Calculations on TiMoSe4 (titanium molybdenum selenide) (Cmm2) (constrained to the WMoSe4 lattice) with PBEsol+DMFT yield a largest paramagnetic-state d-shell local moment at long times of 0.237 μ_B, a largest instantaneous d-electron local moment of 1.780 μ_B and a quasiparticle mass enhancement of 1.143. With PBEsol+DMFT, we obtain for Pb4Fe3O8Cl (P4/mmm) (P = 6 GPa) a largest paramagnetic-state d-shell local moment at long times of 4.660 μ_B and a largest instantaneous d-electron local moment of 4.692 μ_B.